Calculated properties

Task: estimate the PBEsol on r²SCAN geometries result for aluminum interstitial in amorphous GeO₂ (EF at midgap) (remark: not checked against measurements; a learned potential made the glass).
Answer: lowest-energy charge state 1 e

Task: estimate the HSE06 on r²SCAN geometries result for Si on an interstitial site at the Frank sessile partial dislocation of interstitial type in Si in Fd3̄m, no. 227 (Burgers vector 1/3⟨111⟩, line along ⟨110⟩, fault plane (111), core structure: 5/7 ring, with every atom fourfold, one defect per 15.4 Å of line) (remark: not checked against measurements).
Answer: most stable charge state at the dislocation core with the Fermi level at mid-gap 0.00 e, thermodynamically stable defect charge state in bulk, midgap Fermi level 2 e, (+2/+1) transition level above the bulk valence band maximum for the defect in bulk material 0.70 eV, (+1/0) transition level above the bulk valence band maximum for the defect in bulk material 0.76 eV and (0/-1) transition level above the bulk valence band maximum for the defect in bulk material 0.96 eV

Task: estimate the PBEsol on r²SCAN geometries result for an extra Ir atom in amorphous SiO2 (Fermi level at mid-gap) (remark: not checked against measurements; a learned potential made the glass).
Answer: lowest-energy charge state 0.00 e

Q: What does PBEsol on r²SCAN geometries give for sodium interstitial in amorphous AlN (EF at midgap) (remark: not checked against measurements; a learned potential made the glass)?
A: The lowest-energy charge state is 1 e.

Q: What does HSE06 on r²SCAN geometries give for an extra Ba atom in fluorosilicate glass (SiOF) with 7% F (Fermi level at mid-gap) (remark: not checked against measurements; the glass is a bond-switching model)?
A: The lowest-energy charge state is 2 e.

Q: What does PBEsol on r²SCAN geometries give for interstitial In in a-C:H (36 at.% H) (EF at midgap) (remark: not checked against measurements; the glass is a bond-switching model; the cell was lower at charge 0, which isn't counted)?
A: The lowest-energy charge state is 1 e.

Task: estimate the HSE06 on r²SCAN geometries result for lithium interstitial in amorphous Ta₃N₅ (EF at midgap) (remark: not checked against measurements; a learned potential made the glass).
Answer: lowest-energy charge state 1 e

Q: What does PBEsol on r²SCAN geometries give for copper interstitial in amorphous SnO₂ (EF at midgap) (remark: not checked against measurements; a learned potential made the glass)?
A: The lowest-energy charge state is 2 e.